Calculated properties

HSE06 ΔSCF on r2SCAN+rVV10 geometries gives a surface Ga atom (bonded to 3 O, and to O of the adsorbate; 2.0 Å below the adsorbate-free surface's top heavy atom) beside intact adsorbed CO2 on InGaZnO4 (amorphous, bare surface) (surface concentration Γ = 0.86 nm⁻²) (remark: its lab check passed, but had no case like this; one small patch, and a learned potential made the glass; its calibration, in a metal, may not carry over; a bond of the surface opens) a core-level Ga 2p3/2 binding energy (from the vacuum level of the adsorbate-free surface, calibrated to one measured line) of 1123.69 eV.